DFT results

| Crystal | Symmetry | System | Method | Remark | Result |
|---|---|---|---|---|---|
| Co2Pt5Ni5 | #12 | - | PBEsol | - | density of states within about 0.4 eV of the Fermi energy 1.304 states/eV per atom; spin polarization near E_F -37.76 %; largest single-site spin moment (m_max) 1.897 Bohr magnetons |
| RaThN2 | #194 | neutral vacancy on the nitrogen sublattice (V_N), 32-site supercell | HSE06 | doubtful | calculated widest gap in the density of states around E_F 0.248 eV; net spin magnetisation per cell 0.500 Bohr magnetons; largest single-site spin moment (m_max) 0.031 Bohr magnetons |